According to G₀W₀@r²SCAN, LaRbS2 [#166] (gap: G0W0) has a computed minimum direct G0W0 band gap without excitonic effects of 4.36 eV.